{"formula": "Na2Pb25Se27", "sg": "R3m", "case": "far pair", "xc": "r2SCAN", "calculated maximum gap around the Fermi energy [eV]": 0.846, "calculated energy gap between occupied and unoccupied states [eV]": 0.000}
{"formula": "FeLa2BaS5", "sg": "I4/mcm", "case": "neutral Vac_Fe, 36-atom supercell", "xc": "HSE06", "remark": "doubtful", "calculated maximum gap around the Fermi energy [eV]": 1.039}